cubic cobalt monosilicide (P2₁3), free-standing (100) slab, 1.75 nm thick,, 32-atomic-layer slab, Co/Si termination on both sides, each cleaved 0.87 Å above the next Co/Si layer, in-plane current along the less conductive <100> direction at 300 K by RPBE on rescaled r2SCAN geometries (remark: not checked against measurements; functionals differ widely on its moments) => ballistic conductance per unit width for a Fermi level shift of -0.2 eV 5.22 G₀/nm, ballistic conductance per unit width for a Fermi level shift of -0.1 eV 4.55 G₀/nm, ballistic conductance per unit width for a Fermi level shift of +0.1 eV 4.42 G₀/nm, ballistic conductance per unit width for a Fermi level shift of +0.2 eV 4.29 G₀/nm
α-cristobalite SiO₂(101) with single silanols (one OH per surface Si) at 4.9 per nm², reaction O-SiMe3* + Hf(NEtMe)4 → O-Hf(NEtMe)3* + SiMe3(NEtMe) (inhibitor's displacement; following O-H* + SiMe3(NMe2) → O-SiMe3* + HNMe2; the grafted Si is bonded to one O of the surface), lateral cell area of 1.63 nm² by HSE06-D3(BJ)//r2SCAN+rVV10 (remark: not checked against measurements; a higher saddle may lie on the way) => activation barrier from the adsorbed state 2.55 eV, transition-state energy relative to the separated reactants 1.36 eV
orthorhombic hafnium monosilicide (Pnma), (001) slab, outer planes as cut: Hf/Si/Si/Hf at depths of 0.0/0.1/1.2/1.3 Å, axes: 6.9 × 3.8 × 5.2 Å by r2SCAN+rVV10//rev-vdW-DF2 (remark: not checked against measurements) => surface energy 2.24 J/m²
the reaction Rh(CH2CHCH2)* + O* → Rh* + CH2CH(CH2)O* on Rh(211) by rev-vdW-DF2 (remark: this method puts whole depositions too far uphill) => reaction energy relative to isolated adsorbed species, without coadsorbate interactions 1.27 eV
vacuum-separated Hf₀.₅Zr₀.₅O₂ (111) slab containing 5 cation layers and constructed from the monoclinic structure (space group P21/c), alternating Hf/Zr layers, 1 substitution(s) of 2 F for one O per 49 Å² cell on each side by r2SCAN+rVV10 (remark: not checked against measurements; the k-mesh can miss a band edge) => surface ionization potential on the side where the vacuum level lies higher 7.88 eV, depth of the valence band maximum below the lower of the two surface vacuum levels 7.85 eV, electron affinity E_ea of the termination with the higher vacuum energy 3.57 eV, E_vac − E_CBM on the side where the vacuum level is lower 3.54 eV, calculated band gap E_g (counting any surface states) 4.31 eV
t-phase ZrO₂ (P42/nmc) with 18.8% Er (cation-site basis) and 4.69% compensating O vacancies (O-site basis), zero stress, one Zr₂₆Er₆O₆₁ special quasirandom structure (SQS) by GGA-PBEsol (remark: the same calculation in r2SCAN+rVV10 missed its lab check; the polar phase is strongly distorted; a more distorted form of the stress-free polar phase is lower; nearer to cubic than to tetragonal) => energy difference from the polar Pca2_1 phase, E − E(Pca2_1) -66.9 meV per formula unit
hydroxylated α-Al2O3(0001), with 15.3 bridging OH per nm², reaction O-H* + O-SiH2(NEt2)* → (O)2SiH2* + HNEt2 (later ligand exchange; following O-H* + SiH2(NEt2)2 → O-SiH2(NEt2)* + HNEt2; the grafted Si is bonded to one O of the surface), 1.37 nm² cell by ωB97M-V//r2SCAN+rVV10 (remark: not checked against measurements) => reaction energy to separated products at the most favorable site found 0.55 eV, surface reaction energy excluding product desorption 0.55 eV
Mo on Ta's site in amorphous Ir45Ta55, mean over sites by r²SCAN (remark: a learned potential made the glass) => QTAIM charge of Mo 0.15 e, QTAIM atomic volume of Mo 15.1 Å3, magnetic moment per Mo atom 0.0 μB, distance between Mo and the closest atom 2.62 angstrom
the bcc V(110) / bcc Mo(110) junction, listed from the bottom up, strained by up to 2.8%, close-packed rows parallel by r2SCAN + Landauer transport (remark: this method missed its lab check; an idealized interface) => specific resistance 0.573 fΩ m², mean electron reflection probability for incidence from the lower V 59.0 %, mean electron reflectivity seen from the upper Mo 34.3 %, specific Landauer conductance (per unit area) 0.8150 ×10¹⁵ S/m²
acidic Al–O hydrolysis (cluster: Al(OH)₂(H₂O)-OAl(OH)₂(H₂O), model for: Al₂O₃, etchant: aq. H₃O⁺), 3 additional explicit water molecules, 1 M etchant, hydrolysis by ωB97M-V/C-PCM//B3LYP-D4 (remark: this method missed its lab check; includes the metal's uptake of water; the metal may hold too few waters; forms with a further bridge, which can be much lower, were left out) => Gibbs free energy of the reactant complex relative to the separated reactants at 25 °C -64.6 kJ mol⁻¹, free energy barrier to Al–O bond breaking measured from the isolated reactants at 25 °C 5.6 kJ mol⁻¹, relative Gibbs energy of the post-reaction complex (25 °C, separated reactants as zero) -1.6 kJ mol⁻¹
isolated Na⁰–V⁰ atom pair, lowest electronic state found, relative to the separated-atom limit by scalar-relativistic Hartree-Fock (remark: not checked against measurements) => interaction energy at a separation of 0.15 Å 8961.5 eV, interaction energy at a separation of 0.2 Å 5122.8 eV, interaction energy at a separation of 0.25 Å 3204.6 eV, interaction energy at a separation of 0.3 Å 2163.4 eV, interaction energy at a separation of 0.35 Å 1538.6 eV, interaction energy at a separation of 0.4 Å 1085.9 eV
(0001)-oriented 4H-SiC whose topmost Si atoms each carry one OH, tricarbonyl(trimethylenemethane)ruthenium adsorbed, 0.98 nm² supercell, gas pressure 10 Pa by transition-state theory on rev-vdW-DF2//r2SCAN+rVV10 (remark: not checked against measurements; on the hexagonally stacked one of this polytype's two terraces) => log10 θ_eq of the intact molecule at 250 °C, neglecting reactions -10.1
bare W(110), reaction MoCp2H2 → C10H11Mo* + H* (by C-H scission; MoCp2H2 = bis(cyclopentadienyl)dihydridomolybdenum) at a full inhibitor layer of acetic acid (bound by AcOH → C2H3O2* + ½ H2; 7.4 per nm²), 1.48 nm² cell, gas at 10 Pa by transition-state theory on rev-vdW-DF2//r2SCAN+rVV10 (remark: not checked against measurements; from a constrained structure, not a true saddle; the final products' energy is unknown; with estimated vibrations) => lg(r_net / s⁻¹) per site, competing pathways excluded, T = 150 °C -91.3, lg(r_net / s⁻¹) per site, competing pathways excluded, T = 250 °C -74.1, lg(r_net / s⁻¹) per site, competing pathways excluded, T = 350 °C -62.3
amorphous InGaO_x (In/Ga = 1/2), O atom (bonded to 1 In and 2 Ga; 3.25 Å from the defect) at an O vacancy (charge +2; the missing O was bonded to 1 In and 2 Ga; nearest metals Ga at 1.7 Å, Ga at 1.9 Å, In at 2.2 Å, In at 3.2 Å and Ga at 3.5 Å) by HSE06 on r2SCAN geometries (remark: such values missed their lab check; a learned potential made the glass) => oxygen-17 quadrupolar coupling C_Q 6.51 MHz
antipolar orthorhombic (Pbca) ZrO₂ doped with 6.25 cat.% La, charge-compensated by oxygen vacancies on 1.56% of the O sites, zero stress, one Zr₃₀La₂O₆₃ special quasirandom structure (SQS) by HSE06 on r2SCAN+rVV10 geometries (remark: not checked against measurements) => highest occupied energy level vs. that of the polar Pca2_1 polymorph, aligned on the anions -0.05 eV, ΔE_CBM vs polar Pca21 phase (anion alignment) 0.04 eV
near-interface V_O, a-Al₂O₃ on bixbyite In₂O₃(001), 0.1 Å deep in the a-Al₂O₃ layer measured from interface 1, bonded to 2 Al and 2 In by HISS (remark: one site in one model; a metastable level in HSE06; includes a wider rearrangement of the stack; not converged with the cell's size; the same calculation in HSE06 missed its lab check) => E_V-referenced ε(+1/0) of bixbyite In₂O₃ 2.99 eV
wurtzite GaN with 4.17% Zn and 4.17% Ge on the cation sublattice, zero stress, one Ga₄₄Zn₂Ge₂N₄₈ special quasirandom structure (SQS) by r2SCAN+rVV10 => volume per cation site 22.63 Å3, lattice parameter ratio c/a 1.629, mean wurtzite internal parameter u 0.3766
amorphous Ga₂O₃, Ga atom (neighbours O at 1.91, 1.92, 1.99 and 2.16 Å; nearest metal Ga at 2.98 Å; 2.01 Å from the defect) with the most spin in its sphere at an O vacancy holding one H (charge 0; as H on metal; the missing O was bonded to 3 Ga; nearest metals Ga at 1.9 Å, Ga at 2.0 Å, Ga at 2.4 Å, Ga at 3.4 Å and Ga at 3.6 Å) by r²SCAN (remark: not checked against measurements; a learned potential made the glass; it may ionize in a larger cell; this method's Ga and In couplings were 30 to 70% too small in two measured radicals; the isotropic part lacks core polarization; this form is never the stable one in HSE06) => isotropic ⁶⁹Ga hyperfine interaction A_iso 4222 MHz, gallium-69 principal hyperfine value of least magnitude 4176 MHz, ⁶⁹Ga HFC tensor principal value of intermediate magnitude 4178 MHz, principal value of A(⁶⁹Ga) with the largest magnitude 4312 MHz
hole-induced peroxide defect (self-trapped holes, net charge +2) in amorphous In-Ga-Zn oxide of atomic ratio In:Ga:Zn = 1:1:2, on atoms at most a few Å from an O site at the VB maximum, starting bond distances to Zn/Zn/In = 1.82/1.91/2.14 Å by HSE (remark: a learned potential made the glass; not checked against measurements, and a related check on crystals missed; one site in one model) => trap depth E_c − E_t (2+/0) 1.80 eV, trap level E_t − E_v (2+/0) 0.63 eV
isolated Au⁰–Tl⁰ atom pair, lowest electronic state found, interaction energy divided by the bare nuclear Coulomb repulsion by scalar-relativistic r2SCAN (remark: not checked against measurements; lacks spin-orbit coupling, which matters here) => screening function Φ(R = 1.2 Å) 0.00213, screening function Φ(R = 1.3 Å) 0.00151, screening function Φ(R = 1.4 Å) 0.00107, screening function Φ(R = 1.5 Å) 0.000738, screening function Φ(R = 1.6 Å) 0.000496, screening function Φ(R = 1.8 Å) 0.000192
gaseous MnCl2⁺, quintet, cation of: manganese dichloride by ωB97X-D3(BJ) => manganese–chlorine distance (centre to ligand) 2.070 angstrom, bond angle ∠(Cl–Mn–Cl) 107 deg
molybdenum atom replacing aluminum at the Σ3 [11̄0](112) symmetric tilt grain boundary in RuAl of CsCl type, replacing Al at the most compressed boundary site, coverage of one solute atom per 0.87 nm² by r²SCAN (remark: not checked against measurements; the host has moments that may be an artifact) => energy change on moving the solute from a substitutional site in bulk RuAl to the segregation site 0.09 eV
reaction [HfF₃(OH)(H₂O)₂] + HF ⇌ [HfF₄(H₂O)₂] + H₂O in aqueous solution by PBE0-D3(BJ)/SMD//B3LYP-D4 with no outer waters (remark: not checked against measurements, and ωB97M-V/SMD's mean absolute error on binding constants is 8.1 log units) => logarithmic equilibrium constant log K at 25 °C 10.2
amorphous Si₃N₄ with areal densities of 4.3 × 10¹⁴ NH₂/cm² and 4.3 × 10¹⁴ NH/cm², C atom (in C4F5; bonded to 2 C and F; C-C 1.35 to 1.43 Å, C-F 1.36 Å) of reacted hexafluorobutadiene (split into C4F5 (on N) and F (on Si)), surface coverage 0.86 nm⁻² by r2SCAN on r2SCAN+rVV10 geometries (remark: one small patch, and a learned potential made the glass; the surface is metastable, as it has a lower form; other products may be lower) => atoms-in-molecules (AIM) charge on C in the ground state 0.68 e, Bader charge on C in the core-hole state, including the charge of the hole -0.57 e, gain in QTAIM electron population of the adsorbate due to the core hole (exaggerates the charge transfer) 0.36